First-principles data

optB86b-vdW gives the (110) surface of Al (I4/mmm) (16.0 Å film) an E_vac − E_F of 4.39 eV. Experimentally, Al (fcc, Fm-3m) has a work function of 4.28 eV ((110) face).

hybrid DFT (HSE06) predicts that the PtCu3 (100) surface (I4/mmm, tetragonal) (7.4 Å thick layer) (remark: doubtful) has an E_vac − E_F of 4.74 eV.

DFT (r2SCAN) gives the YAuAgAl (110) surface (F-43m, cubic) (7.1 Å thick layer) an E_vac − E_F of 3.71 eV.

DFT (LDA) predicts that the Ir2Ni (001) surface (Pnma, orthorhombic) (3.9 Å thick layer) has an E_vac − E_F of 4.83 eV.

DFT (LDA) predicts that a sheet of MoReS4 (Pmmn) (2 layers) has an E_vac − E_F of 4.66 eV.

r2SCAN+D3(BJ)-ATM predicts that the LaRhGe2 (001) surface (Cmcm, orthorhombic) (4.3 Å thick layer) has an E_vac − E_F of 3.97 eV.

mBEEF gives the Ti4C3Bi (11-20) surface (R-3m, rhombohedral) (4.7 Å thick layer) an E_vac − E_F of 3.97 eV.

r2SCAN+D3(BJ)-ATM predicts that the CaMgCu (10-10) surface (P-62m, hexagonal) (13.0 Å thick layer) has an E_vac − E_F of 2.87 eV.

DFT (PBEsol) predicts that the TaNbN2 (100) surface (Imm2, orthorhombic) (4.3 Å thick layer) has an E_vac − E_F of 4.85 eV.

BLYP predicts that the (100) surface of MgSn2 (C2/m) (9.5 Å film) has an E_vac − E_F of 3.75 eV.

HSE06+D3(BJ) predicts that an isolated sheet of HfTa2SnSe8 (P2/m, monoclinic) (1L) has an E_vac − E_F of 5.29 eV.

r2SCAN+rVV10 predicts that the (001) surface of rock-salt YSb (Fm-3m) (15.3 Å film) has an E_vac − E_F of 4.15 eV.